Calculated properties

r2SCAN predicts that AlSe$_{8}$Ta$_{4}$ (space group No. 216) has a 3p-projected electron count per Al site in the occupied bands of 1.6, a 5d-projected electron count per Ta site in the occupied bands of 3.9, an occupied Ta 5d band center relative to the Fermi level of -3.26 eV, a 4p-projected electron count per Se site in the occupied bands of 4.5 and an occupied Se 4p band center relative to the Fermi level of -4.09 eV. r2SCAN predicts that PdPtRhW (space group No. 99) has a 5d-projected electron count per Pt site in the occupied bands of 8.9 and an occupied Pt 5d band center relative to the Fermi level of -4.00 eV. r2SCAN gives HfPd$_{6}$Zn (space group No. 123) a 5d-projected electron count per Hf site in the occupied bands of 2.7, an occupied Hf 5d band center relative to the Fermi level of -3.05 eV, a 4d-projected electron count per Pd site in the occupied bands of 9.3, an occupied Pd 4d band center relative to the Fermi level of -2.75 eV, a 3d-projected electron count per Zn site in the occupied bands of 10 and an occupied Zn 3d band center relative to the Fermi level of -6.91 eV. r2SCAN predicts that LaPdAg2In4 (space group R-3m) has a 4d-projected electron count per Ag site in the occupied bands of 9.7, an occupied Ag 4d band center relative to the Fermi level of -5.31 eV, a 5s-projected electron count per In site in the occupied bands of 1.2, an occupied In 5s band center relative to the Fermi level of -5.80 eV, a 5p-projected electron count per In site in the occupied bands of 2.2 and an occupied In 5p band center relative to the Fermi level of -2.98 eV.